Bismuth diffusion via vacancies in titanium(IV) carbide (No. 225) (on C's site, paired with a vacancy of C) was studied in PBEsol on r2SCAN geometries (remark: not checked against measurements), where its solute-vacancy binding energy (positive if they attract) equals 0.16 eV.
Rh migration by the vacancy mechanism in HfB2 (P6/mmm) (on Hf's site, paired with a vacancy of Hf) was studied in DFT (r2SCAN) (remark: not checked against measurements; may not be converged with the cell's size), where its solute-vacancy binding energy (positive if they attract) equals 0.39 eV.